[r²SCAN+rVV10] Si-H/NH-terminated β-Si3N4(0001) (6.0 and 6.0 nm⁻², respectively), reaction N-H* + HfCl4 → N-HfCl3* + HCl, lateral cell area: 1.50 nm²: r(Hf–N) for the bond formed, product structure = 2.03 Å
[r²SCAN+rVV10] AlN(10-10), with one NH2 on each top Al and one H on each top N, reaction N-H* + HfCl4 → N-HfCl3* + HCl (first ligand exchange), 0.93 nm² cell (remark: other bonds change too): d_Hf-N (new bond, final state) = 1.96 Å